DFT results

Crystal  Space group  Case  Method  Computed smallest direct gap [eV]
CaP2Zn2  P-3m1  +4.5% uniaxial deformation along [11-20], cell otherwise fixed  DD-PBE0  1.305